Computed values

## Au₂GaMg₃Y₃ in P6̄2m, neutral Y vacancy, 27 atoms per supercell, pure elements as reference
r2SCAN meta-GGA results
energy of formation: 2.81 eV

## ordered Ta₀.₈Nb₀.₂W in P4/mmm
PET-MAD-S 1.6 (machine-learned potential) results
C44: 64.19 GPa
ν_VRH: 0.355
polycrystalline P-wave velocity: 3.888 km s⁻¹
polycrystalline shear wave velocity: 1.845 km s⁻¹
Debye temperature from elastic constants: 240.9 K

## GaMgPd(100) surface in I4mm, 8.1 Å slab
WC results
calculated energy gap: 0.00 eV

## MnPtCu2 in I4/mmm, (100) surface, 3.7 Å film
r2SCAN meta-GGA results
work function φ: 4.24 eV

## Nb4GeC2Sb in P-6m2, neutral C vacancy, 32-atom cell
HSE06 hybrid DFT results
average DOS within approximately ±0.4 eV of the Fermi level: 0.348 states/eV per atom

## CuNbSe₂ in P6₃mc, neutral interstitial H atom, 32 atoms per supercell, pure elements as reference
DFT (PBEsol) results
energy of formation: 0.49 eV

## LaRhSn₃ in I4mm, neutral La vacancy, 25 atoms per supercell, pure elements as reference
optB88-vdW results
remark: doubtful: it includes the strain energy of another functional's geometry
energy of formation: 2.71 eV

## CuMnSe₃Sr(110) surface in Cmcm, 7.5 Å slab
MACE-MPA-0 (machine-learned potential) results
E_surf: 0.38 J/m²

## ordered Sc₀.₂₅In₀.₂₅Al₀.₅N in C2/m
r2SCAN meta-GGA results
remark: doubtful
hole eff. mass (directional harmonic avg.): 0.570 m₀

## Ag2In in Pnma, (010) surface, 4.2 Å film
MS1 results
work function φ: 4.08 eV

## PtSiY₂ in Amm2, neutral Si vacancy, 24 atoms per supercell, pure elements as reference
SevenNet-0 (machine-learned potential) results
energy of formation: 1.81 eV

## Mg4Rh7As6 in Im-3m, Zn substituting for Mg, 1 in 8
optB88-vdW results
average DOS within approximately ±0.4 eV of the Fermi level: 0.367 states/eV per atom

## Cu8Ti2Pt in C2/m
PET-OMat-S (machine-learned potential) results
formation energy: -0.09 eV/atom

## Fe₅Sn₃ in Cmmm
DFT (PBEsol) results
unit-cell parameter a: 6.172 Å
lattice constant b: 8.530 Å
length of lattice vector c: 4.311 Å
ρ_calc: 9.296 g cm⁻³
average nearest-neighbor distance ⟨dNN⟩: 2.579 Å
Sn–neighbour distance averaged over the 12 closest atoms: 2.770 Å

## Y4N2Te3 in C2/m, (010) surface, 4.0 Å film
HSE06 hybrid DFT results
calculated smallest direct gap: 2.923 eV

## Rb3KZn2Sn2 in Pm
TPSSh results
calculated largest spacing between adjacent energy levels near the Fermi level: 0.922 eV
calculated E_gap (HOMO-LUMO): 0.922 eV